DFT results

compound & symmetry & case & functional & remark & mean nearest-neighbour distance [angstrom] & film thickness t from the outermost nuclear positions [angstrom] & shortest interatomic distance [angstrom] \\
\hline
Mn₅Co & Cmmm, #65 & (100) slab, film thickness 7.0 Å & PBEsol & doubtful & 2.356 & 5.533 & 2.286 \\
NiWO₄ & P2₁/c, #14 & (001) slab, film thickness 10.0 Å & r2SCAN & - & 1.852 & 9.322 & 1.777 \\